DFT results

Ac₂MgAg in Fm-3m, #225 / r²SCAN / net spin moment 0.00 μB per atom
Ba2CdWO6 in R-3 / PBE0 / calculated minimum direct energy gap 5.61 eV / calculated density 7.61 g/cc / E_hull (compound itself excluded from the hull) -30 meV/atom
Cu₄NbS₄Cl in P2₁, #4 / HSE06 / calculated minimum direct energy gap 2.60 eV
LiCrF₄ in Cmmm, #65 / r²SCAN (remark: the magnetic order is undecided) / maximum atomic magnetic moment μ_max 2.37 μB / magnetic polarization J 0.55 T / lowest energy among non-FM spin configurations, referenced to FM 0.0 meV per magnetic atom
ilmenite-type NiMnO₃, start: r²SCAN / spin-polarised G₀W₀@r²SCAN (with PBE+U's spin-orbit coupling added) / fundamental gap from one-shot GW on top of r2SCAN with SOC included 2.42 eV / CBM exchange splitting Δ_ex (G₀W₀/r²SCAN + SOC) 0.09 eV / spin-orbit-corrected offset of the lowest empty d level above E_C in single-shot GW starting from r2SCAN 0.00 eV
alpha-cobalt(II) iodide / r²SCAN+U / calculated band gap 2.16 eV
CsGa2Cl7 in C2 / PBE / E_f -1.41 eV per atom
Fe₂PdO₄ in I4₁/amd, #141 / r²SCAN+U / maximum atomic magnetic moment μ_max 3.96 μB / magnetic polarization J 1.16 T / modulus of the electron spin polarization P(E_F) 100 % / lowest energy among non-FM spin configurations, referenced to FM 27 meV per magnetic atom
CsAgCoF₅ in C2/c, #15, transition: Néel / r²SCAN fit to orders / T_N^MF (total-energy mapping) 187 K / Curie-Weiss temperature from energy mapping -189 K / magnon bandwidth from energy mapping 24 meV / spin-wave speed c from a spin model fitted to the energies of magnetic orderings 13.7 km s⁻¹
ZrFe₂P₂ in I4/mmm, #139, NM calculation / r²SCAN / calculated band gap 0.00 eV
Zr₂Mn₃Fe in P6₃/mmc, #194 / r²SCAN / maximum atomic magnetic moment μ_max 3.19 μB / magnetic polarization J 0.52 T / modulus of the electron spin polarization P(E_F) 1 % / lowest energy among non-FM spin configurations, referenced to FM -41 meV per magnetic atom
Tl₂LuCl₅ in P2₁/m, #11 / r²SCAN+rVV10 / average volume per atom 29.9 A^3/atom
Li₃Ag₃Mn₂Cl₁₀ in C2/m, #12 / r²SCAN+U+rVV10 (remark: the magnetic order is undecided) / maximum atomic magnetic moment μ_max 4.50 μB / magnetic polarization J 0.00 T / lowest energy among non-FM spin configurations, referenced to FM 0.0 meV per magnetic atom
ThTiSiO6 in Cm / r²SCAN / calculated density 6.20 g/cc / E_hull (compound itself excluded from the hull) 126 meV/atom / atomization energy per atom 6.97 eV per atom
VMo₄B₁₄ in P-6m2, #187 / PBE / calculated band gap 0.00 eV
RbGe₂Cl₅ in Ama2, #40 / r²SCAN+rVV10 / calculated band gap 3.10 eV
(SOCl2)(PO2Cl3) in P1 / r²SCAN+D4 / calculated minimum direct energy gap 3.58 eV
SiB₃O₆ in P-6, #174 / r²SCAN / calculated density 1.03 g/cc / E_hull (compound itself excluded from the hull) 109 meV/atom / atomization energy per atom 6.53 eV per atom
HfIrSe₄ in P2/m, #10 / r²SCAN / average volume per atom 23.6 A^3/atom
Cs2Ba2V3F12 in P-3 / r²SCAN+rVV10 / E_f -3.43 eV per atom
Li₂MnTeSe in I2₁2₁2₁, #24 / r²SCAN / calculated minimum direct energy gap 2.64 eV
BiAu₃S₃ in P-3m1, #164 / r²SCAN+D4 / E_f -0.07 eV per atom
Nb₂GaB₂ in P4/mbm, #127 / r²SCAN / calculated density 7.72 g/cc / atomization energy per atom 6.07 eV per atom / DOS at the Fermi level 0.54 per eV per atom
SrAcNI₂ in C2/m, #12 / r²SCAN+rVV10 / calculated density 5.75 g/cc / E_hull (compound itself excluded from the hull) 11 meV/atom / atomization energy per atom 4.39 eV per atom
Na₄CdAs₂ in R-3m, #166 / r²SCAN+rVV10 / average volume per atom 27.8 A^3/atom
AgH₂F₄ in P2₁/c, #14 / r²SCAN / calculated density 4.11 g/cc / E_hull (compound itself excluded from the hull) 14 meV/atom / atomization energy per atom 3.08 eV per atom
K₂TlRhF₆ in Pc, #7 / PBEsol / E_f -2.14 eV per atom
Li₂LaCu₄ in I4/mmm, #139 / r²SCAN / E_f -0.07 eV per atom
LuMgAl in P-62m, #189, NM calculation / r²SCAN / calculated band gap 0.00 eV
KBaBi in P-62m / HSE06 with spin-orbit coupling / calculated band gap 0.29 eV
CsAgF₂ in I4/mcm, #140 / r²SCAN+rVV10 / shear modulus 14 GPa / Young modulus 35 GPa
NH4CoCl3 in P63 / r²SCAN+rVV10 / lowest energy among non-FM spin configurations, referenced to FM -63 meV per magnetic atom